Computed values

formula; space group; method; density of states within about 0.2 eV of the Fermi level [states/eV per atom]
MnBSn; P21/m; PBEsol; 0.582